bare Ru(0001), surface Ru atom (bonded to 9 Ru, and to Pt of the adsorbate; level with the adsorbate-free surface's top heavy atom; one of 3 alike) beside reacted Pt(MeCp)Me3 (split into C2H6Pt (on Ru), C6H7 (on Ru) and CH3 (on Ru)), coverage 0.99 per nm² | r2SCAN on r2SCAN+rVV10 geometries (remark: other products may be lower) | Bader atomic charge q(Ru) in the electronic ground state 0.01 e | Bader charge of Ru with the core hole (hole charge included) -0.29 e | range of initial-state Ru 3d5/2 core-level shifts among like atoms (max − min) 0.26 eV
dried amorphous SiO$_2$ substrate with exposed, strained silicon sites and 1.4 × 10¹⁴ free OH groups per cm², C atom (in C4H8O; bonded to H, O and C, and to O of the surface) of reacted butanal (inserted into a surface Si-O bond), surface coverage 0.69 nm⁻² | r2SCAN+rVV10 (remark: one small patch, and a learned potential made the glass; the surface is metastable, as it has a lower form; other products may be lower) | C–H bond length 1.10 Å | C–O bond length 1.43 Å | interatomic distance between bonded C atoms 1.51 Å | length of the C-O bond to the substrate 1.41 Å | height z (z = 0 at the top heavy atom of the adsorbate-free surface) -0.5 Å
free-standing (010) slab of polar orthorhombic (Pca21) HfO$_2$ with 3 cation layers, polar axis along c, clean surfaces | one-shot HSE06 on r2SCAN+rVV10 orbitals and geometries (remark: not checked against measurements) | ΔE$_{bulk}$ of the parent phase relative to the m-phase (P21/c) 71.9 meV per cation
InGaZnO$_4$ (amorphous, low density, 5.24 g/cm³), Zn atom (bonded to 4 O; 2.85 Å from the defect) at an O vacancy holding one H (charge -1; as H on metal; the missing O was bonded to 1 In, 1 Ga and 1 Zn; nearest metals Ga at 1.7 Å, Zn at 1.9 Å, Zn at 2.9 Å, In at 3.2 Å and In at 3.6 Å) | r2SCAN meta-GGA (remark: not checked against measurements; a learned potential made the glass; it may ionize in a larger cell; metals trap two of the electrons, and in HSE06 such forms are almost never as stable as charge +1; without the cell's charged background, about 0.2 eV higher per unit of positive charge; with the core hole its sign may differ) | initial-state Zn 1s core-level shift (CLS) from the mean Zn binding energy in the defect-free film 0.37 eV | initial-state Zn 1s core-level binding energy shift relative to the same atom in the defect-free structure -0.03 eV
dissociation of adsorbed BH$_3$ into adsorbed BH$_2$ and H on F-precovered Mo(110) (7.1 F atoms per nm²), surface cell area 1.12 nm² | rev-vdW-DF2 (remark: this method missed its lab check on clean surfaces' barriers; the layer rearranges into a higher form than its reference, and a lower one may exist; any barrier to entering the layer is left out) | saddle-point energy with respect to the gaseous reactant -2.04 eV
otherwise H-covered Si(001)-2×1, band of the antisymmetric Si-H stretch of SiH3 bonded to Ge (2 modes per cell) at the reacting site after the step SiH3CH3(g) → SiH3* + CH3* (at neighbouring atoms of two dimers in one row (bare Ge and bare Ge)), 2.4 nm² cell | DFT (PBEsol) (remark: not checked against measurements; the product may have lower forms) | infrared band strength per cell for out-of-plane polarisation 5.1 km/mol
the second transition state in the aqueous cleavage of the Ge-Ge bond of GeH2F-GeH3 (a cluster model of germanium) by HF, 3 further explicit waters, etchant at 1 mol/L, associative path; at this point: Ge-Ge breaks and H transfer | ωB97M-V/SMD//B3LYP-D4 | Ge-Ge Wiberg bond order (bond to the leaving group) 0.04 | IAO partial charge of the central Ge 1.31 e | IAO partial charge of the leaving germanium atom -0.21 e